{"formula": "Sc2Ti2S7", "sg": "No. 12", "xc": "revTPSS", "remark": "doubtful: it includes the strain energy of another functional's geometry", "formation energy per atom [eV per atom]": -1.43}
{"formula": "Ba2HfPbO6", "sg": "No. 123", "xc": "PBEsol+U", "volume [Å³/atom]": 15.0}
{"formula": "NiGa2Se4", "sg": "No. 121", "case": "(001) plane strained biaxially by +1%", "xc": "DFT-PBE", "net spin moment [μB/atom]": 0.28}
{"formula": "Si3H", "sg": "P-3m1", "case": "-2% biaxial strain in the (0001) plane", "xc": "DFT (LDA)", "remark": "without LO-TO splitting", "maximum zone-center phonon frequency (no LO-TO splitting) [cm-1]": 2166}
{"formula": "Hf2Nb2CrN5", "sg": "I4/mmm", "case": "+2.4% biaxial strain in the (001) plane, other dimensions held", "xc": "PET-OMat-S (machine-learned potential)", "E(ε) − E(0) [meV atom⁻¹]": 21.01, "average of the two in-plane principal stresses (tension taken as positive) [GPa]": 12.09}
{"formula": "Ba2ZrSnO6", "sg": "No. 225", "case": "[001]–[110] shear strain: +2.4%", "xc": "rev-vdW-DF2", "remark": "doubtful", "CBM effective mass [m₀]": 0.46}
{"formula": "2H-SiC", "sg": "P63mc", "case": "+1.5% biaxial strain in the (10-10) plane, other dimensions held", "xc": "GW (G₀W₀@PBEsol)", "calculated smallest direct gap [eV]": 4.902, "experiment": "unstrained SiC (cubic, F-43m): smallest direct gap = 6.0 eV (300 K)"}
{"formula": "MgZnCl4", "sg": "P2/m", "xc": "PET-OMat-S+D3(BJ) (machine-learned potential)", "lowest Γ-point phonon frequency excluding acoustic modes (imaginary reported as negative) [cm-1]": 86.25}